LDA on rescaled PBEsol geometries predicts that the square-microfaceted, densely packed step (type A) on the (111) surface, terminated by Ti atoms, of NTi (Fm-3m, No. 225) (single-layer unreconstructed step on the (113) vicinal, terrace width 4.3 Å, second most stable termination in PBEsol at mid-range chemical potentials, lowest-CN site Ti (CN = 3), ΔN_N = +0.33 per period relative to the stoichiometric crystal and terraces) (remark: such dipoles came out smaller than the few measured ones) has a step dipole per period along the edge (positive values lower the work function) of 0.483 D. RPBE on rescaled PBEsol geometries predicts that the step running along [-12-10] that results from misorientation towards (0001) on the (10-11) surface of Co (P63/mmc, No. 194) (monolayer-high step on the unreconstructed (10-12) vicinal surface, 5.5 Å wide terraces with closely spaced top two planes, PBEsol minimum-energy edge termination with 7-fold coordinated Co as its least coordinated atom) (remark: such dipoles came out smaller than the few measured ones) has a step dipole per period along the edge (positive values lower the work function) of 0.125 D. PBEsol predicts that the [-111] step on the (211) surface of W (Im-3m, No. 229) (non-reconstructed (523) vicinal slab, 1 ML step height, 11.2 Å terrace width) (remark: rough, as it depends on the slab's thickness; such dipoles came out smaller than the few measured ones) has a step dipole per period along the edge (positive values lower the work function) of -0.034 D.